{"formula": "Co at the coincidence interface of Ru(0001) with Ti-terminated TiN(111)", "case": "one solute atom per 1.01 nm², matched at 16:13 surface cells, rotated by 13.9°, TiN strained by 0.3% and 0.3%", "xc": "DFT-PBEsol", "remark": "the same calculation in r2SCAN missed its lab check; an idealized interface, with no sites tried inside the TiN; the conductor would break within itself first", "change in ideal work of separation per segregant atom, Rice-Wang thermodynamic model, segregant on the TiN fracture surface (negative if embrittling) [eV]": 0.85}
{"formula": "3C-SiC", "sg": "F-43m", "case": "Na on Si's site, neutral, 3 unpaired electrons, 1e20 defects/cm³", "xc": "HSE06 (partly with r2SCAN force constants) + T-matrix and Boltzmann transport", "remark": "the same calculation in r2SCAN missed its lab check; leaves out scattering by the defect's spin or reorientation; may not be converged in the phonon mesh; the change in the bonds probably reaches beyond the atoms calculated; from a small supercell, whose images affect the defect strongly", "relative decrease in lattice thermal conductivity κ_L at 300 K [%]": 59, "additional thermal resistivity at 300 K [m K/kW]": 2.6}
{"formula": "Sn3ZnZr5", "sg": "P63/mcm, No. 193", "case": "r2SCAN-relaxed structure", "xc": "r2SCAN + SOC + Boltzmann transport with a constant mean free path", "remark": "not checked against measurements", "three-axis-averaged transverse orbital Δρ/ρ(0) at Bℓ = 100 T nm (ℓ the mean free path) [%]": 3.1, "three-axis-averaged transverse orbital Δρ/ρ(0) at Bℓ = 1000 T nm (ℓ the mean free path) [%]": 73, "longitudinal orbital MR ratio [ρ(B) − ρ(0)]/ρ(0) at Bℓ = 100 T nm, three-axis mean [%]": 1.8, "longitudinal orbital MR ratio [ρ(B) − ρ(0)]/ρ(0) at Bℓ = 1000 T nm, three-axis mean [%]": 31}
{"formula": "HfN", "sg": "Fm-3m, No. 225", "case": "hydrogen atoms randomly occupying nitrogen lattice sites, 5.8 defects per 100 lattice sites, i.e. 12% of the N sublattice, static lattice, directionally averaged", "xc": "PBEsol + Kubo-Greenwood", "remark": "not checked against measurements", "residual electrical resistivity [μΩ cm]": 65.0, "concentration-normalised residual resistivity of the defects [μΩ cm per % of sites]": 11}
{"formula": "amorphous SiO2 with 4.1 OH per nm²", "case": "reaction O-H* + MoCl5 → O-MoCl4* + HCl at a full inhibitor layer of trimethoxy(phenyl)silane (bound by SiPh(OMe)3 + H* → SiC8H11O2* + CH4O; 2.1 per nm²), less one molecule per cell,, 1.45 nm² cell, gas at 10 Pa", "xc": "transition-state theory on r2SCAN+rVV10", "remark": "not checked against measurements; one patch of a glass that a learned potential made; the reference layer relaxed to a lower form; the slab has a lower form; with estimated vibrations", "log10 of the net rate per site in s⁻¹ at 250 °C, for this reaction in the absence of competing ones": -0.8, "log10 of the net rate per site in s⁻¹ at 400 °C, for this reaction in the absence of competing ones": -0.7, "log10 of the net rate per site in s⁻¹ at 550 °C, for this reaction in the absence of competing ones": -0.7}
{"formula": "gaseous MoO(acac)2(OH)Cl", "case": "acac: acetylacetonate", "xc": "ωB97X-D3(BJ)", "permanent electric dipole moment (μ) [D]": 8.17}
{"formula": "amorphous indium-zinc oxide (1:3 In:Zn)", "case": "O atom (bonded to 4 In; 3.63 Å from the defect) at interstitial H (charge +1; as a hydroxyl; nearest metals Zn at 2.4 Å, Zn at 2.5 Å, Zn at 2.6 Å, In at 2.7 Å and Zn at 2.8 Å)", "xc": "HSE06 on r2SCAN geometries", "remark": "such values missed their lab check; a learned potential made the glass; includes a lasting rearrangement of the glass", "NQCC C_Q for ¹⁷O [MHz]": 3.68}
{"formula": "amorphous HfO2 with 6.7 OH per nm²", "case": "reaction [C6H5N]H* + Hf(NEtMe)4 → [C6H5N]Hf(NEtMe)3* + HNEtMe (Hf(NEtMe)4 = tetrakis(ethylmethylamido)hafnium) at a full inhibitor layer of aniline (bound by aniline + OH* → C6H6N* + H2O; 4.2 per nm²), less one molecule per cell,, 1.19 nm² cell, gas at 10 Pa", "xc": "transition-state theory on optB88-vdW//r2SCAN+rVV10", "remark": "not checked against measurements; one patch of a glass that a learned potential made; with estimated vibrations", "log10 of the back-reaction rate constant in s⁻¹ at 250 °C": 13.0, "activation energy from the local Arrhenius slope for gaseous product desorption at 250 °C [eV]": 0.19, "decadic logarithm of the rate constant for release of the gaseous product from the surface in s⁻¹ at 250 °C": 11.1, "log10 of the reactive sticking coefficient at 250 °C": -7.1}
{"formula": "InGaZnO4 (amorphous, quench rate = 270 K/ps)", "case": "In atom (bonded to 5 O; 3.64 Å from the defect) at an O vacancy holding one H (charge +1; as H on metal; the missing O was bonded to 1 In, 1 Ga and 2 Zn; nearest metals Ga at 1.9 Å, In at 2.2 Å, Zn at 2.3 Å, Zn at 2.5 Å and Zn at 3.6 Å)", "xc": "LAK on r2SCAN geometries", "remark": "such values missed their lab check, which had only other elements; a learned potential made the glass; includes a lasting rearrangement of the glass; the sign means little, as η is near 1", "¹¹⁵In NQCC (C_Q) [MHz]": -174}
{"formula": "a-Si3N4 surface bearing 4.3 NH2 groups and 4.3 NH groups per nm²", "case": "bis(ethylcyclopentadienyl)ruthenium adsorbed on a full inhibitor layer of butyltrihydroxysilane (bound by Si(nBu)(OH)3 + NH2* → SiC4H11O3* + NH3; 3.4 per nm²), less one molecule per cell,, A = 1.16 nm², P = 10 Pa", "xc": "transition-state theory on HSE06-D3(BJ)//r2SCAN+rVV10", "remark": "not checked against measurements; one patch of a glass that a learned potential made; the reference layer relaxed to a lower form; the slab has a lower form; with estimated vibrations", "log₁₀ of the equilibrium fractional surface coverage of the undissociated molecule at 250 °C, reactions excluded": -2.8}
{"formula": "clean tungsten (110) surface", "case": "reaction C5H14NSi* + NH3 → SiMe3(NMe2) + NH2* at a full inhibitor layer of (dimethylamino)trimethylsilane (bound by SiMe3(NMe2) → SiC5H14N* + ½ H2; 2.0 per nm²), 1.48 nm² surface unit cell", "xc": "r2SCAN+rVV10", "remark": "this method missed its lab check on layers' densities and losses", "apparent barrier (transition state vs. separated reactants) [eV]": 0.70, "reaction energy with the products still adsorbed, referenced to the separated reactants [eV]": -0.81, "ΔE_rxn (separated reactants → separated products) [eV]": 0.10, "product desorption energy [eV]": 0.91}
{"formula": "interstitial hydrogen in amorphous indium gallium zinc oxide (In:Ga:Zn = 2:2:1)", "case": "site average", "xc": "DD-PBE0", "remark": "a learned potential made the glass; not checked against measurements", "charge transition level ε(+1/-1) below the CBM with the -1 state restricted to the hydride [eV]": -0.54}